{"compound": "BHCl/Ru(0001)", "method": "r2SCAN+rVV10//rev-vdW-DF2", "remark": "the same calculation in rev-vdW-DF2 missed its lab check", "formation energy referenced to gas-phase BH3, HCl and H2 [eV]": -3.24}